DFT results

According to HSE06 on r2SCAN geometries, the O atom (of those within 4 Å) whose 1s level changes most at an O vacancy holding one H (charge +1) in amorphous In-Zn oxide (In:Zn = 5:1) (remark: such values missed their lab check; a learned potential made the glass; some sites include a lasting rearrangement of the glass) has a size of the quadrupole coupling C_Q of ¹⁷O (mean over 21 sites) of 3.06 MHz, a size of the quadrupole coupling C_Q of ¹⁷O (lowest of 21 sites) of 1.23 MHz, a size of the quadrupole coupling C_Q of ¹⁷O (highest of 21 sites) of 6.07 MHz, a scatter (1σ) of the size of the quadrupole coupling C_Q of ¹⁷O (over 21 sites) of 1.47 MHz, a size of the quadrupole coupling C_Q of ¹⁷O (mean over the 8 sites where it's bonded to 3 In and 1 Zn) of 3.34 MHz and a size of the quadrupole coupling C_Q of ¹⁷O (mean over the 9 sites where it's bonded to 4 In) of 2.07 MHz.

According to HSE06 on r2SCAN geometries, the O atom (of those within 4 Å) whose 1s level changes most at an O vacancy (charge 0) in amorphous In-Ga-Zn oxide (In:Ga:Zn = 2:3:1) (remark: such values missed their lab check; a learned potential made the glass; some sites may ionize in a larger cell; some sites include a lasting rearrangement of the glass) has a size of the quadrupole coupling C_Q of ¹⁷O (mean over the 3 sites where it's bonded to 3 In and 1 Zn) of 2.79 MHz, a size of the quadrupole coupling C_Q of ¹⁷O (mean over the 5 sites where it's bonded to 1 In and 2 Ga) of 5.30 MHz and a size of the quadrupole coupling C_Q of ¹⁷O (mean over the 4 sites where it's bonded to 1 In, 1 Ga and 1 Zn) of 4.22 MHz.

At the HSE06 on r2SCAN geometries level, a hydroxyl's O at interstitial H (charge +1) in amorphous In-Ga-Zn oxide (In:Ga:Zn = 2:2:1) (remark: such values missed their lab check; a learned potential made the glass; some sites include a lasting rearrangement of the glass) shows a size of the quadrupole coupling C_Q of ¹⁷O (mean over the 4 sites where it's bonded to 3 In) of 4.31 MHz.

According to LAK on r2SCAN geometries, the O atom (of those within 4 Å) whose 1s level changes most at an O vacancy holding one H (charge -1; with two electrons trapped on metals) in amorphous In2O3 (remark: such values missed their lab check; a learned potential made the glass; most sites may ionize in a larger cell; some sites aren't minima in HSE06; some sites include a lasting rearrangement of the glass; most sites are probably less stable than at charge +1) has a size of the quadrupole coupling C_Q of ¹⁷O (mean over 9 sites) of 3.13 MHz, a size of the quadrupole coupling C_Q of ¹⁷O (lowest of 9 sites) of 1.44 MHz, a size of the quadrupole coupling C_Q of ¹⁷O (highest of 9 sites) of 4.54 MHz, a scatter (1σ) of the size of the quadrupole coupling C_Q of ¹⁷O (over 9 sites) of 1.12 MHz, a size of the quadrupole coupling C_Q of ¹⁷O (mean over the 5 sites where it's bonded to 3 In) of 3.51 MHz and a size of the quadrupole coupling C_Q of ¹⁷O (mean over the 4 sites where it's bonded to 4 In) of 2.66 MHz.

According to HSE06 on r2SCAN geometries, the O atom (of those within 4 Å) whose 1s level changes most at an O vacancy (charge 0) in amorphous In-Ga oxide (In:Ga = 1:1) (remark: such values missed their lab check; a learned potential made the glass; some sites may ionize in a larger cell; some sites aren't minima in HSE06; some sites include a lasting rearrangement of the glass) has a size of the quadrupole coupling C_Q of ¹⁷O (mean over the 3 sites where it's bonded to 2 In and 2 Ga) of 3.34 MHz, a size of the quadrupole coupling C_Q of ¹⁷O (mean over the 3 sites where it's bonded to 3 In) of 4.56 MHz, a size of the quadrupole coupling C_Q of ¹⁷O (mean over the 3 sites where it's bonded to 3 In and 1 Ga) of 3.35 MHz and a size of the quadrupole coupling C_Q of ¹⁷O (mean over the 5 sites where it's bonded to 1 In and 2 Ga) of 5.31 MHz.

At the HSE06 on r2SCAN geometries level, the O atom (of those within 4 Å) whose 1s level changes most at an O vacancy holding one H (charge +1) in amorphous In-Ga-O with In:Ga = 3:1 (remark: such values missed their lab check; a learned potential made the glass; some sites aren't minima in HSE06; some sites include a lasting rearrangement of the glass) shows a size of the quadrupole coupling C_Q of ¹⁷O (mean over the 5 sites where it's bonded to 3 In and 1 Ga) of 2.22 MHz and a size of the quadrupole coupling C_Q of ¹⁷O (mean over the 7 sites where it's bonded to 4 In) of 2.36 MHz.

At the LAK on r2SCAN geometries level, the O atom (of those within 4 Å) whose 1s level changes most at an O vacancy (charge +2) in amorphous In-Zn-O with In:Zn = 1:1 (remark: such values missed their lab check; a learned potential made the glass; some sites aren't minima in HSE06; some sites include a lasting rearrangement of the glass) shows a size of the quadrupole coupling C_Q of ¹⁷O (mean over 32 sites) of 2.97 MHz, a size of the quadrupole coupling C_Q of ¹⁷O (lowest of 32 sites) of 1.36 MHz, a size of the quadrupole coupling C_Q of ¹⁷O (highest of 32 sites) of 6.51 MHz, a scatter (1σ) of the size of the quadrupole coupling C_Q of ¹⁷O (over 32 sites) of 1.23 MHz, a size of the quadrupole coupling C_Q of ¹⁷O (mean over the 9 sites where it's bonded to 2 In and 2 Zn) of 2.51 MHz and a size of the quadrupole coupling C_Q of ¹⁷O (mean over the 4 sites where it's bonded to 3 In) of 5.07 MHz.

At the LAK on r2SCAN geometries level, the O atom (of those within 4 Å) whose 1s level changes most at an O vacancy (charge 0) in amorphous In-Ga-O with In:Ga = 1:5 (remark: such values missed their lab check; a learned potential made the glass; some sites include a lasting rearrangement of the glass) shows a size of the quadrupole coupling C_Q of ¹⁷O (mean over 32 sites) of 4.76 MHz, a size of the quadrupole coupling C_Q of ¹⁷O (lowest of 32 sites) of 2.74 MHz, a size of the quadrupole coupling C_Q of ¹⁷O (highest of 32 sites) of 6.03 MHz, a scatter (1σ) of the size of the quadrupole coupling C_Q of ¹⁷O (over 32 sites) of 0.85 MHz, a size of the quadrupole coupling C_Q of ¹⁷O (mean over the 4 sites where it's bonded to 2 Ga) of 4.81 MHz and a size of the quadrupole coupling C_Q of ¹⁷O (mean over the 15 sites where it's bonded to 3 Ga) of 5.09 MHz.

According to HSE06 on r2SCAN geometries, the O atom (of those within 4 Å) whose 1s level changes most at an O vacancy (charge +2) in amorphous In-Ga-Zn-O (In:Ga:Zn = 1:3:2) (remark: such values missed their lab check; a learned potential made the glass; some sites include a lasting rearrangement of the glass) has a size of the quadrupole coupling C_Q of ¹⁷O (mean over the 5 sites where it's bonded to 1 In and 2 Ga) of 6.06 MHz, a size of the quadrupole coupling C_Q of ¹⁷O (mean over the 6 sites where it's bonded to 1 In, 2 Ga and 1 Zn) of 2.75 MHz, a size of the quadrupole coupling C_Q of ¹⁷O (mean over the 3 sites where it's bonded to 1 In, 1 Ga and 1 Zn) of 5.68 MHz and a size of the quadrupole coupling C_Q of ¹⁷O (mean over the 3 sites where it's bonded to 1 In, 1 Ga and 2 Zn) of 3.19 MHz.

According to r2SCAN, the O atom (of those within 4 Å) whose 1s level changes most at an O vacancy holding one H (charge +1) in amorphous Ga-Zn oxide (Ga:Zn = 1:1) (remark: such values missed their lab check; a learned potential made the glass; some sites include a lasting rearrangement of the glass) has a size of the quadrupole coupling C_Q of ¹⁷O (mean over 24 sites) of 4.47 MHz, a size of the quadrupole coupling C_Q of ¹⁷O (lowest of 24 sites) of 1.76 MHz, a size of the quadrupole coupling C_Q of ¹⁷O (highest of 24 sites) of 6.19 MHz, a scatter (1σ) of the size of the quadrupole coupling C_Q of ¹⁷O (over 24 sites) of 1.48 MHz, a size of the quadrupole coupling C_Q of ¹⁷O (mean over the 9 sites where it's bonded to 2 Ga and 1 Zn) of 5.50 MHz and a size of the quadrupole coupling C_Q of ¹⁷O (mean over the 6 sites where it's bonded to 2 Ga and 2 Zn) of 2.25 MHz.

According to LAK on r2SCAN geometries, the O atom (of those within 4 Å) whose 1s level changes most at an O vacancy holding one H (charge +1) in amorphous In-Ga-Zn-O (In:Ga:Zn = 3:2:1) (remark: such values missed their lab check; a learned potential made the glass; some sites include a lasting rearrangement of the glass) has a size of the quadrupole coupling C_Q of ¹⁷O (mean over 25 sites) of 3.30 MHz, a size of the quadrupole coupling C_Q of ¹⁷O (lowest of 25 sites) of 0.92 MHz, a size of the quadrupole coupling C_Q of ¹⁷O (highest of 25 sites) of 5.41 MHz, a scatter (1σ) of the size of the quadrupole coupling C_Q of ¹⁷O (over 25 sites) of 1.30 MHz, a size of the quadrupole coupling C_Q of ¹⁷O (mean over the 3 sites where it's bonded to 3 Ga) of 4.93 MHz and a size of the quadrupole coupling C_Q of ¹⁷O (mean over the 4 sites where it's bonded to 2 In and 2 Ga) of 2.73 MHz.

According to r2SCAN, a hydroxyl's O at interstitial H (charge +1) in amorphous In-Ga-Zn-O (In:Ga:Zn = 2:1:3) (remark: such values missed their lab check; a learned potential made the glass; some sites include a lasting rearrangement of the glass) has a size of the quadrupole coupling C_Q of ¹⁷O (mean over the 5 sites where it's bonded to 1 In, 1 Ga and 1 Zn) of 5.47 MHz, a size of the quadrupole coupling C_Q of ¹⁷O (mean over the 5 sites where it's bonded to 1 In and 2 Zn) of 4.73 MHz and a size of the quadrupole coupling C_Q of ¹⁷O (mean over the 5 sites where it's bonded to 3 Zn) of 4.70 MHz.